Simulation summary

DFT-r2SCAN predicts that As incorporated on the P sublattice (next to 2 Ga and 2 In) in orthorhombic In₃Ga₅P₂Sb₆ (#25) (1 out of 4) has a substitution energy of -0.1 eV.
DFT-r2SCAN gives the (101) tetragonal KRh₂P₂ surface (#139) (slab thickness = 3.7 Å) an E_vac − E_F of 4.2 eV.
DFT-r2SCAN gives the (0001) hexagonal MgGa₂ surface (#194) (slab thickness = 10.2 Å) an average nearest-neighbor distance ⟨d_NN⟩ of 2.718 Å, a height difference between the highest and lowest nuclei in the film of 9.995 Å and a min. internuclear distance of 2.584 Å.
DFT-HSE06 predicts that the (112̄0) trigonal SrPtPoO₆ surface (#149) (slab thickness = 10.8 Å) has a calculated band gap of 1.4 eV.
DFT-r2SCAN predicts that the (110) tetragonal ScAg₂Zn surface (#99) (slab thickness = 11.7 Å) has an E_surf of 1.0 J/m².
DFT-HSE06 predicts that the (010) monoclinic PtNiGe₂ surface (#11) (slab thickness = 7.2 Å) (remark: doubtful: it includes the strain energy of another functional's geometry) has an E_surf of 1.5 J/m².
PET-OMAD-S (machine-learned potential) gives triclinic SrCaMg₄Al₄N₈ (#1) a bulk modulus B_0 of 127 GPa.
SOGGA predicts that the (100) facet of orthorhombic manganese monoboride (MnB) (#63) (slab thickness = 7.3 Å) has an E_vac − E_F of 4.3 eV.
DFT-PBEsol predicts that the (101) tetragonal SrNi₄Ga₂ surface (#140) (slab thickness = 10.5 Å) has an electronic DOS in a window of about ±0.2 eV centered on the Fermi energy of 0.747 states/eV per atom.
DFT-PBEsol gives Pb incorporated on the Sn sublattice in hexagonal BaAu₂Sn (#194) (1 out of 8) an electronic DOS in a window of about ±0.4 eV centered on the Fermi energy of 0.507 states/eV per atom.
DFT-HSE06 predicts that the (010) orthorhombic Nb₂Co₃Ag surface (#40) (slab thickness = 12.4 Å) has an E_vac − E_F of 3.8 eV.
PET-OMat-S (machine-learned potential) gives a neutral interstitial B atom in orthorhombic ScGe₃ (#63) (32-atom cell, Sc-rich growth conditions) a formation energy E_f of 1.4 eV.